DFT results

Task: estimate the r²SCAN result for silicon-site antimony (Sb_{Si}) in 3R-calcium disilicide (under -1.2% of biaxial strain in the (0001) plane, 3.12% Sb).
Answer: density of states within about 0.4 eV of the Fermi energy 0.209 states/eV per atom

Q: What does r²SCAN give for hafnium-site lead (Pb_{Hf}) (site 2 of 3) in CHf3N2 (P-3m1, #164) (16.7% Pb)?
A: The density of states within about 0.4 eV of the Fermi energy is 0.177 states/eV per atom.

Task: estimate the PBEsol result for neutral titanium on the silicon site (Ti_{Si}) (next to 2 Hf, 9 Si and 3 Ti) in HfSi8Ti3 (C222, #21) (36-atom cell).
Answer: density of states within about 0.4 eV of the Fermi energy 0.426 states/eV per atom

Q: What does PBEsol give for ZrTiGe2Si2 (P2)?
A: The density of states within about 0.4 eV of the Fermi energy is 0.376 states/eV per atom.

Q: What does PBEsol give for chromium-site tungsten (W_{Cr}) in CrGe3La (P6_3/mmc, #194) (16.7% W)?
A: The density of states within about 0.4 eV of the Fermi energy is 0.427 states/eV per atom, the electron spin polarization in an energy window around EF is -5.18 %, the total magnetization of the cell is 7.035 μB and the largest on-site spin moment is 1.611 μB.

Q: What does PW91 give for In substituting for Sn in a sheet of SnO (25% In) (remark: doubtful)?
A: The density of states within about 0.4 eV of the Fermi energy is 0.355 states/eV per atom.

Q: What does optB88-vdW give for a (010)-oriented MnP-type palladium monogermanide surface (Pnma, #62) (3.6 Å film)?
A: The density of states within about 0.4 eV of the Fermi energy is 0.539 states/eV per atom.

Q: What does GFN1-xTB (tight binding) give for CSi5 (Imm2, #44)?
A: The density of states within about 0.4 eV of the Fermi energy is 0.064 states/eV per atom.

Task: estimate the LDA result for Heusler MnCo2Si (Fm-3m).
Answer: density of states within about 0.4 eV of the Fermi energy 0.526 states/eV per atom, electron spin polarization in an energy window around EF 21.68 % and largest on-site spin moment 2.841 μB
In the lab, it shows an ordered moment of 3.6 μB (L21, for Mn).

Task: estimate the LDA result for the neutral gallium vacancy (V_{Ga}) (4-fold site) in Ga4Na (I4/mmm, #139) (25-atom cell).
Answer: density of states within about 0.4 eV of the Fermi energy 0.291 states/eV per atom

Task: estimate the PBEsol result for Co3FeMn2P3 (Amm2, #38) (remark: doubtful: the average over energy may be far from the value at the Fermi level itself, and can even change the other way).
Answer: density of states within about 0.4 eV of the Fermi energy 0.646 states/eV per atom and electron spin polarization in an energy window around EF -31.28 %

Q: What does PBEsol give for nickel-site silver (Ag_{Ni}) in Ni2Pt (P-3m1, #164) (under -3% of biaxial strain in the (0001) plane ({111} on the underlying cubic axes), 12.5% Ag)?
A: The density of states within about 0.4 eV of the Fermi energy is 1.318 states/eV per atom, the electron spin polarization in an energy window around EF is -56.26 %, the total magnetization of the cell is 5.306 μB and the largest on-site spin moment is 0.717 μB.

Task: estimate the LDA result for TiNb4AlC2 (P-6m2).
Answer: density of states within about 0.4 eV of the Fermi energy 0.696 states/eV per atom

Q: What does PBEsol give for the neutral barium vacancy (V_{Ba}) in Al4Ba (I4/mmm, #139) (25-atom cell)?
A: The density of states within about 0.4 eV of the Fermi energy is 0.320 states/eV per atom.

Task: estimate the revPBE result for cobalt-site gallium (Ga_{Co}) in Co2NiRuSi8 (P4/mmm, #123) (1 in 4).
Answer: density of states within about 0.4 eV of the Fermi energy 0.294 states/eV per atom

Q: What does PBEsol give for tantalum-site bismuth (Bi_{Ta}) in CN2Ta3 (R32, #155) (1 in 12)?
A: The density of states within about 0.4 eV of the Fermi energy is 0.305 states/eV per atom.

Task: estimate the LDA result for Te substituting for Se (site 2 of 3) in Ge5S7Se3 (P3m1) (1 in 12).
Answer: density of states within about 0.4 eV of the Fermi energy 0.186 states/eV per atom

Q: What does PBEsol give for O substituting for N (site 3 of 5) in Ga6N5P (P3m1) (6.67% O)?
A: The density of states within about 0.4 eV of the Fermi energy is 0.105 states/eV per atom.

Task: estimate the r²SCAN+rVV10 result for hafnium-site lanthanum (La_{Hf}) in HfPt2Se3Te3 (P3m1, #156) (1 in 4) (remark: doubtful: the average over energy may be far from the value at the Fermi level itself, and can even change the other way).
Answer: density of states within about 0.4 eV of the Fermi energy 0.206 states/eV per atom

Q: What does PBEsol give for antimony-site bismuth (Bi_{Sb}) in BaPtSb (P-6m2, #187) (1 in 8) (remark: doubtful)?
A: The density of states within about 0.4 eV of the Fermi energy is 0.564 states/eV per atom.

Task: estimate the r²SCAN+SOC result for alpha′-Ag3In (Pm-3m) (remark: doubtful).
Answer: density of states within about 0.4 eV of the Fermi energy 0.310 states/eV per atom

Q: What does PBE+D3(BJ) give for a neutral Te-on-Se antisite (site 2 of 2) in Sn2SSe2Te (P3m1) (24-atom cell)?
A: The density of states within about 0.4 eV of the Fermi energy is 0.277 states/eV per atom.

Q: What does rev-vdW-DF2 give for a neutral C vacancy (site 4 of 5) in HfTa3WC5 (Cm) (30-atom cell)?
A: The density of states within about 0.4 eV of the Fermi energy is 0.317 states/eV per atom.

Task: estimate the revTPSS result for N4Nb3Ta (Cm, #8).
Answer: density of states within about 0.4 eV of the Fermi energy 0.132 states/eV per atom

Task: estimate the r²SCAN result for Mg substituting for Al (next to 2 N) in In2Al2N3P (Pmm2) (1 in 8).
Answer: density of states within about 0.4 eV of the Fermi energy 0.089 states/eV per atom

Q: What does rSCAN give for LiCdPtSn (F-43m)?
A: The density of states within about 0.4 eV of the Fermi energy is 0.248 states/eV per atom.

Task: estimate the PBE+D3(BJ) result for Sb substituting for Te in Sn2S2SeTe (P3m1) (under -0.75% of biaxial strain in the (0001) plane (on the ordered crystal's own axes), 1 in 4).
Answer: density of states within about 0.4 eV of the Fermi energy 0.268 states/eV per atom

Q: What does PBEsol give for a neutral Y vacancy in D019 YAl3 (P63/mmc) (24-atom cell)?
A: The density of states within about 0.4 eV of the Fermi energy is 0.421 states/eV per atom.

Q: What does r²SCAN give for Zn substituting for Si (site 5 of 5) in Co3Ni2Si10 (C2/m) (1 in 30)?
A: The density of states within about 0.4 eV of the Fermi energy is 0.229 states/eV per atom.

Q: What does r²SCAN+D3(BJ) give for W substituting for Hf in HfZrC (Pmn21) (1 in 8)?
A: The density of states within about 0.4 eV of the Fermi energy is 0.522 states/eV per atom.

Task: estimate the LDA result for TaMoSSe3 (P3m1) (under +1% of biaxial strain in the (0001) plane) (remark: doubtful).
Answer: density of states within about 0.4 eV of the Fermi energy 0.366 states/eV per atom

Task: estimate the WC result for silicon-site phosphorus (P_{Si}) (site 3 of 3) in CSi7 (R3, #146) (1 in 28).
Answer: density of states within about 0.4 eV of the Fermi energy 0.209 states/eV per atom